DFT (r2SCAN) predicts that Zr₂TiPt₃GeSi₂ (Imm2, no. 44) (+0.75% shear strain between [010] and [001]) (remark: without LO-TO splitting) has a highest zone-center phonon of 338 cm-1.